{"formula": "amorphous In-Zn oxide (In:Zn = 2:1)", "case": "hydroxyl's H at interstitial H (charge -1; with two electrons trapped on metals)", "xc": "LAK on r²SCAN geometries", "remark": "such values missed their lab check, which had only other elements; a learned potential made the glass; most sites may ionize in a larger cell; some sites aren't minima in HSE06; most sites include a lasting rearrangement of the glass; most sites are probably less stable than at charge +1", "²H NQCC magnitude abs(C_Q), averaged over the 6 sites where its O is bonded to 3 In [MHz]": 0.231, "absolute ²H quadrupole coupling constant C_Q, averaged over the 3 sites where the attached O is coordinated by 1 In and 1 Zn [MHz]": 0.220, "absolute ²H quadrupole coupling constant C_Q, averaged over the 9 sites where the attached O is coordinated by 1 In and 2 Zn [MHz]": 0.259}
{"formula": "amorphous In-Ga-Zn-O (In:Ga:Zn = 5:1:3)", "case": "H on metal at an O vacancy holding two H (charge 0)", "xc": "LAK on r²SCAN geometries", "remark": "such values missed their lab check, which had only other elements; a learned potential made the glass; some sites include a lasting rearrangement of the glass", "site-averaged ²H NMR quadrupolar coupling magnitude C_Q (12 sites) [MHz]": 0.058, "smallest absolute ²H quadrupole coupling constant C_Q among 12 sites [MHz]": 0.035, "largest absolute ²H quadrupole coupling constant C_Q among 12 sites [MHz]": 0.078, "1σ width of the distribution of ²H quadrupolar coupling (C_Q) magnitudes over 12 sites [MHz]": 0.013}